First-principles data

When a Cl atom (bonded to Hf, and to 2 Mo of the surface) of intact adsorbed HfCl4 on bare Mo(110) (coverage 0.89 per nm²) is calculated with r²SCAN+rVV10, the Cl-Hf bond distance is 2.69 angstrom, the distance from Cl to the nearest surface Mo atom is 2.57 angstrom, the longest Cl–Mo bond length to the surface is 2.72 angstrom and the height z (z = 0 at the top heavy atom of the adsorbate-free surface) is 2.2 angstrom. When the vapor-phase elimination of atomic H from SnH(SiH3) to give Sn(SiH3) is calculated with PBE0-D3(BJ)//ωB97X-D3(BJ) (remark: not checked against measurements), the BDE at 0 K is 2.46 eV. We ran PBE0-D3(BJ)//ωB97X-D3(BJ) on the gas-phase ion-pair formation e⁻ + AlH(NHtBu) → Al(NHtBu)⁺ + H⁻ + e⁻ (remark: not checked against measurements) and found that its thermochemical onset at 0 K is 8.88 eV. We ran HSE06 ΔSCF on r²SCAN geometries on the O atom (of those within 4 Å) whose 1s level changes most at an O vacancy (charge 0) in amorphous 2:1:1 indium-gallium-zinc oxide (remark: not checked against measurements; a learned potential made the glass; some sites may ionize in a larger cell; some sites include a lasting rearrangement of the glass) and found that its mean shift in O 1s core-electron binding energy (ΔCEBE) across 27 sites, measured from the oxygen average in the defect-free film is -0.09 eV, its lowest O 1s core-level shift among 27 sites, relative to the mean O 1s binding energy of the defect-free film is -0.75 eV, its O 1s core-level shift (CLS) from the mean O 1s BE of the defect-free film, maximum across 27 sites is 0.49 eV, its 1σ of the O 1s CLS (N = 27 sites) is 0.35 eV, its average O 1s BE shift for the 4 sites with 2 In and 1 Ga nearest neighbors (vs. the O mean in the defect-free film) is -0.13 eV and its average O 1s chemical shift for oxygen bonded to 2 In, 1 Ga and 1 Zn (5 sites, relative to the mean oxygen binding energy in the defect-free film) is 0.09 eV. We ran optB88-vdW on rev-vdW-DF2 geometries on an ordered monolayer of the phosphonic acid C2H7O3P (R-PO(OH)2 → RPO3H* + ½ H2, R = ethyl) on bare Ru(0001) (3.17 molecules per nm², 1 per cell) (remark: this kind of calculation missed its lab check; such changes were mostly too negative; noisy by about 0.05 eV) and found that its ΔΦ is -2.31 eV. We ran harmonic transition-state theory on rev-vdW-DF2 on scission of IrCl(CO)* into Ir(CO)* and Cl* on the (011) face of IrSi terminated by Si (axes b < a < c) (remark: this method missed its lab check on barriers) and found that its base-10 logarithm of the forward reaction rate constant in s⁻¹ at 200 °C is 8.1, its base-10 logarithm of the forward reaction rate constant in s⁻¹ at 300 °C is 8.9, its base-10 logarithm of the forward reaction rate constant in s⁻¹ at 400 °C is 9.4 and its log10 of the backward rate constant in site⁻¹ s⁻¹ at 300 °C and unit coverages is 6.0. We ran HSE06 on r²SCAN+rVV10 geometries on polar orthorhombic (Pca21) ZrO2 with Gd on 6.25% of the cation sites, Ti on 3.12% of the cation sites and compensating vacancies on 1.56% of the O sites (stress-free, one quasi-random Zr29Gd2TiO63 cell) (remark: not checked against measurements; 4f levels left out) and found that its computed VBM–CBM gap (counting any defect levels) is 4.39 eV. When a C atom (in C2H4O2; bonded to 2 O and C, and to C of the surface) of reacted acetic acid (turned into C3H7O2 (with CH3 from the slab, on Si)) on amorphous SiO2 with 2.1 OSiMe3 and 2.1 OH per nm² (coverage 0.69 per nm²) is calculated with r²SCAN ΔSCF on r²SCAN+rVV10 geometries (remark: not checked against measurements; one small patch, and a learned potential made the glass; the surface is metastable, as it has a lower form; other products may be lower), the chemical shift ΔEb of the carbon 1s binding energy relative to carbon bonded to 2 oxygen atoms and to carbon in AcOH vapour is -2.54 eV, the initial-state contribution to the C 1s core-level shift relative to C bonded to 2 O and C in gas-phase AcOH is -0.98 eV and the relaxation contribution to the C 1s chemical shift, referenced to carbon bonded to 2 O and one C in the free AcOH molecule is -1.56 eV. When an O atom (bonded to 2 In and 2 Zn; 3.27 Å from the defect) at interstitial H (charge +1; as a hydroxyl; nearest metals Zn at 2.3 Å, Zn at 2.4 Å, Zn at 2.8 Å, In at 2.9 Å and Zn at 2.9 Å) in amorphous In-Ga-Zn oxide (In:Ga:Zn = 4:2:3) is calculated with LAK on r²SCAN geometries (remark: such values missed their lab check; a learned potential made the glass), the ¹⁷O quadrupole coupling C_Q (eQV_zz/h) is 2.07 MHz. When an In atom (bonded to 5 O; to 6 O without the defect; 2.66 Å from the defect) at an O vacancy holding one H (charge -1; as H on metal; the missing O was bonded to 3 In and 1 Ga; nearest metals Ga at 2.0 Å, Ga at 2.2 Å, In at 2.3 Å, In at 2.3 Å and In at 2.9 Å) in amorphous InGaZnO4 is calculated with r²SCAN (remark: not checked against measurements; a learned potential made the glass; metals trap two of the electrons, and in HSE06 such forms are almost never as stable as charge +1; includes a lasting rearrangement of the glass; without the cell's charged background, about 0.2 eV higher per unit of positive charge; with the core hole its sign may differ), the initial-state In 1s core-level shift (CLS) from the mean In binding energy in the defect-free film is 0.56 eV and the initial-state In 1s core-level binding energy shift relative to the same atom in the defect-free structure is 0.22 eV. We ran LDA on polar orthorhombic (Pca21) ZrO2 with Y on 6.25% of the cation sites and Ta on 6.25% of the cation sites (stress-free, one quasi-random Zr28Y2Ta2O64 cell) (remark: not checked against measurements) and found that its VRH bulk modulus is 221 GPa and its Hill shear modulus, GH is 108 GPa. We ran rev-vdW-DF2 on the reaction H2* + Cl* → HCl* + H* on Mo/Si-terminated tetragonal MoSi2(110) and found that its r‡(H–H), breaking bond is 1.67 angstrom, its H–Cl distance in the transition state, forming bond is 1.36 angstrom, its rigid-slab imaginary frequency at the first-order saddle point, given as a positive number is 25 cm⁻¹, its net Bader charge of the adsorbate at the transition state is -0.43 e and its change in forward activation energy on including zero-point energy is -0.06 eV. We ran PBE0-D3(BJ)//ωB97X-D3(BJ) on the SiHBr + H⁻ channel of DEA to gaseous SiH2Br (remark: not checked against measurements) and found that its thermochemical onset at 0 K is 1.99 eV. We ran r²SCAN+rVV10 + spin-orbit coupling on free-standing 1T-PtSe2 monolayer with an Ni interstitial inside the layer (remark: the same atoms are lower as another defect; such values missed their lab check) and found that its trap level Et − Ev (0/+) is -0.13 eV, its trap depth Ec − Et (0/+) is 1.53 eV and its (+1/0) transition level referenced to vacuum is -5.88 eV. When the reaction of [Ti(OH)4(H2O)2] with H⁺ and Br⁻ in water to give [TiBr(OH)3(H2O)2] and H2O is calculated with ωB97M-V/SMD//B3LYP-D4 with 12 explicit outer waters plus a DLPNO-CCSD(T) correction found without them (remark: not checked against measurements, and ωB97M-V/SMD's mean absolute error on binding constants is 1.8 log units), the log10 equilibrium constant (25 °C) is 0.0. When an O atom (bonded to 1 In and 2 Ga at 1.84 to 2.12 Å) in amorphous In-Ga-O with In:Ga = 1:1 (defect-free, quenched sample 1) is calculated with r²SCAN (remark: such values missed their lab check; a learned potential made the glass), the ¹⁷O quadrupole coupling C_Q (eQV_zz/h) is 3.70 MHz and the asymmetry parameter of the nuclear quadrupole interaction is 0.33. We ran HSE06 ΔSCF on r²SCAN geometries on interstitial O next to interstitial O (O_i–O_i) in monoclinic Ga2O3 (charge 0, on the O site with 3 Ga at 1.84 to 1.94 Å, atom: O with 3 Ga at 1.84 to 1.90 Å, 2.5 Å from the defect) (remark: such values missed their lab check) and found that its O 1s core-level shift relative to the same site in the perfect crystal is -0.48 eV and its O 1s core-level binding energy shift relative to the average over O sites in the perfect crystal is -0.71 eV. When a C vacancy near the interface of SiO2 on 4H-SiC(11-20) (5.3 Å into the 4H-SiC from interface 2, at a site bonded to 4 Si, Fermi level at the VBM of 4H-SiC, against graphite) is calculated with HSE06 (remark: one site in one model; not checked against measurements), the E_f (q = +2) is 1.61 eV, the E_f (q = +1) is 3.15 eV, the E_f (q = 0) is 4.75 eV, the E_f (q = -1) is 7.56 eV and the E_f (q = -2) is 10.34 eV. We ran r²SCAN on the jump of one host Si atom into a neighboring Si vacancy in Mo5Si3 (space group I4/mcm) (2.45 Å jump with fractional vector 0, 0, -0.5, from the 4a Si site to an equivalent one) (remark: not checked against measurements) and found that its migration barrier is 0.98 eV. We ran HSE06-D3(BJ)//r²SCAN+rVV10 on the reaction H* + H* → H2(g) (recombinative desorption) at two neighbouring top atoms (Ga-H and Ga-H) on H-covered GaN(0001), with one Al atom in the nearest like top site that isn't bonded to the site (H on three top atoms in four, 1.05 nm² cell) (remark: r2SCAN+rVV10 missed its lab check on barriers) and found that its Ea is 2.67 eV and its reverse reaction barrier relative to the adsorbed product state is 0.36 eV. When the reaction 2 P (top layer) → P2(g) + a dimer vacancy (desorption of a group V dimer) at the two atoms of one dimer (bare P and bare P) on clean Si(001)-2×1, strained by +3.0% in its plane, with its top layer of P (2.51 nm² cell) is calculated with HSE06-D3(BJ)//r²SCAN+rVV10 (remark: not checked against measurements; for the first to leave a perfect terrace), the E_rxn to fully separated products is 5.33 eV. When the gas-phase reaction AlEt3(NCMe) → AlEt3 + MeCN (NCMe: acetonitrile) is calculated with CCSD(T)//PBE0-D3(BJ), the bond-breaking enthalpy at 298 K is 74.3 kJ/mol. When interstitial H in a non-crystalline In-Ga-Zn mixed oxide (In:Ga:Zn = 5:1:6 by moles of metal) (Fermi level at the conduction band minimum, against ½H2) is calculated with r²SCAN (remark: a learned potential made the glass; not checked against measurements), the standard deviation over samples of the lowest formation energy among all sites, charge +1 is 0.18 eV and the between-sample standard deviation of the formation energy at the energetically most favorable site for charge -1, with the -1 state restricted to the hydride is 0.18 eV. We ran r²SCAN+rVV10 on m-HfO2 (P21/c) (clamped to the polar phase's (001) plane at -2% biaxial strain, in its own lowest orientation) and found that its average dynamical charge of Hf, Born (transverse) is 5.15 e and its average dynamical charge of O, Born (transverse) is -2.58 e. We ran LDA on r²SCAN geometries on slip by 1/2[1-10] on (111) in AlAs (space group F-43m) (in the shuffle set, with 10×10²⁰ free electrons per cm³) (remark: not checked against measurements) and found that its unstable stacking fault energy γ_usf with in-plane relaxation also allowed is 789 mJ/m². We ran PBE0-D3(BJ)//ωB97X-D3(BJ) on gaseous As(SH)2 (name: bis(sulfanyl)arsenic) (remark: not checked against measurements) and found that its ionization energy without geometry relaxation is 7.56 eV, its adiabatic ionisation energy is 7.43 eV, its vertical electron affinity (VEA) is 0.92 eV, its EA (adiabatic) is 1.68 eV and its anion VDE is 1.96 eV. We ran ωB97M-V//ωB97X-D3(BJ) on the gas-phase reaction In(NCO)3⁻ → In(NCO)2⁻ + NCO (remark: not checked against measurements) and found that its dissociation energy at 0 K is 2.76 eV. When the reaction HBr(g) → HBr(surface, split or whole) on HBr/AlN(10-10) (9.7 molecules nm⁻² adsorbed on the clean surface) (0.93 nm² cell) is calculated with HSE06//r²SCAN+rVV10 (remark: not checked against measurements; a rebuilt layer, which a real surface needn't reach), the avg. reaction energy, zero to current coverage is -2.06 eV and the average reaction energy from 6.5 per nm² to this coverage is -0.62 eV. When the gas-phase dissociative ionization e⁻ + GeMe2(NMe2) → GeMe(NMe2) + CH3⁺ + 2 e⁻ is calculated with ωB97M-V//ωB97X-D3(BJ) (remark: not checked against measurements), the thermochemical onset at 0 K is 11.17 eV. When the reaction Si-O + HF → Si-F + H-O of one molecule with one Si-O bond in a-Zn2SiO4 (at one 1.64 Å bond picked for a low transition state, with the attacked Si bonded to 4 O, and the leaving O to 1 Si and 2 Zn at angles of 108° and 125° to the bond) is calculated with rev-vdW-DF2 on r²SCAN+rVV10 geometries (remark: not checked against measurements; a learned potential made the glass; other bonds change too; the search is unsure in glasses with a metal; the molecule is no longer intact at the start; includes a lasting rearrangement of the glass), the pre-reaction complex (PRC) formation energy from the free gas molecule and the empty glass host is -0.76 eV. When gaseous CoH(OSi(OSiH3)3)Cp(CO) is calculated with ωB97X-D3(BJ), the total dipole moment is 5.77 D. When [Ni(C2H5O7P2)(H2O)4]⁻(aq) (octahedral, triplet, ligand bound by 2 phosphoryl O, protonated at alcohol O and phosphoryl O; ligand, in any protonation state: 1-hydroxyethane-1,1-diphosphonate) is calculated with ωB97M-V/SMD//B3LYP-D4 with 12 explicit outer waters, the total intrinsic atomic orbital (IAO) charge on the outer waters is -0.19 e.